DFT results

When the (100) surface of KH2NiPO5 (Pmn21) (11.0 Å film) is calculated with DFT-r2SCAN, the magnetic moment is 0.20 μB per atom.
When the (100) facet of Ca2CuF8 (No. 12) (d_slab = 8.9 Å) is calculated with DFT-PBEsol, the magnetic moment is 0.09 μB per atom.
When CoHfSi2Zr (No. 119) is calculated with DFT-HSE06, the magnetic moment is 0.35 μB per atom.
We ran HISS on the (10-10) facet of Al5Co (No. 164) (d_slab = 12.1 Å) and found that its magnetic moment is 0.22 μB per atom.